formula; space group; theory; elastic shear modulus [GPa]; modulus of elasticity in tension [GPa]
MgMn3Ni3Rh; R-3m; DFT (r2SCAN); 86; 217
CuRhS2; P3m1; DFT (r2SCAN); 38; 103
LiMg2AlTe4; I-42m; r²SCAN+rVV10; 14; 36
Mo2CrB2; P4/mbm; DFT (r2SCAN); 199; 482
Mn2Co3Ga; P63/mmc; DFT (r2SCAN); 68; 176
Fe2GaVO6; R3; r²SCAN+U; 88; 233
Ni2O3; R-3c; r²SCAN+U; 82; 216
G-phase Ti6Co16Si7; -; DFT (r2SCAN); 123; 305
Li2Pd(OH)6; P-3; r²SCAN+rVV10; 32; 79
Bi4Co3IO14; Cm; r²SCAN+U; 42; 111
ThSb; Pm-3m; DFT (r2SCAN); 40; 102
Tb4CoCd; F-43m; DFT (r2SCAN); 26; 69
GdLuO3; Pnma; DFT (r2SCAN); 74; 192
Fe2Ti3N3; I4/mmm; DFT (r2SCAN); 152; 377
Ta2Mo2C3; R-3m; DFT (r2SCAN); 144; 372
SiAs4Te7; P-3m1; r²SCAN+rVV10; 27; 65